compound; space group; case; theory; calculated smallest direct gap [eV]
SrCu₂Se₂; I4/mmm, no. 139; at the lattice parameters of SrCu₂S₂; PBEsol; 0.379